Y at an interstitial site in diamond cubic silicon (Fd$\bar{3}$m) (ground-state configuration in each charge state) was studied in hybrid DFT (HSE06) (remark: the spin is unsure), where its change in formation energy at a hydrostatic volume change of -1.5% (charge +1, Fermi level at the valence band top) equals 214 meV, its change in formation energy at a hydrostatic volume change of +1.5% (charge +1, Fermi level at the valence band top) equals -206 meV, its change in formation energy at -2% biaxial strain in the (001) plane in the most favourable orientation (charge +1, Fermi level at the valence band top) equals 382 meV, its change in formation energy at +2% biaxial strain in the (001) plane in the most favourable orientation (charge +1, Fermi level at the valence band top) equals -217 meV, its change in formation energy at -1% strain under uniaxial stress along [110] in the most favourable orientation (charge +1, Fermi level at the valence band top) equals 142 meV and its change in formation energy at +1% strain under uniaxial stress along [110] in the most favourable orientation (charge +1, Fermi level at the valence band top) equals -65 meV.
Within hybrid DFT (HSE06), a Si dopant on a La site in A-type lanthanum(III) oxide (ground-state configuration in each charge state) (remark: not checked against measurements) is found to have a change in formation energy at a hydrostatic volume change of -1.5% (charge +1, Fermi level at the valence band top) of -16 meV, a change in formation energy at a hydrostatic volume change of +1.5% (charge +1, Fermi level at the valence band top) of -5 meV, a change in formation energy at -2% biaxial strain in the (001) plane (charge +1, Fermi level at the valence band top) of -546 meV, a change in formation energy at +2% biaxial strain in the (001) plane (charge +1, Fermi level at the valence band top) of 418 meV, a change in formation energy at -1% strain under uniaxial stress along [100] in the most favourable orientation (charge +1, Fermi level at the valence band top) of -13 meV and a change in formation energy at +1% strain under uniaxial stress along [100] in the most favourable orientation (charge +1, Fermi level at the valence band top) of 49 meV.
Within hybrid DFT (HSE06), an Y dopant on an Al site in corundum (aluminium oxide) (ground-state configuration in each charge state) (remark: not checked against measurements) is found to have a change in formation energy at a hydrostatic volume change of -1.5% (charge 0) of 319 meV, a change in formation energy at a hydrostatic volume change of +1.5% (charge 0) of -312 meV, a change in formation energy at -2% biaxial strain in the (001) plane (charge 0) of 878 meV, a change in formation energy at +2% biaxial strain in the (001) plane (charge 0) of -829 meV, a change in formation energy at -1% strain under uniaxial stress along [100] in the most favourable orientation (charge 0) of 149 meV and a change in formation energy at +1% strain under uniaxial stress along [100] in the most favourable orientation (charge 0) of -150 meV.
Within DFT (PBEsol), an Ag dopant on an Al site in theta-copper dialuminide (I4/mcm) (remark: not checked against measurements) is found to have a change in formation energy at a hydrostatic volume change of -1.5% of 10 meV, a change in formation energy at a hydrostatic volume change of +1.5% of -9 meV, a change in formation energy at -2% biaxial strain in the (001) plane of 84 meV, a change in formation energy at +2% biaxial strain in the (001) plane of -116 meV, a change in formation energy at -1% strain under uniaxial stress along [100] of 14 meV and a change in formation energy at +1% strain under uniaxial stress along [100] of -19 meV.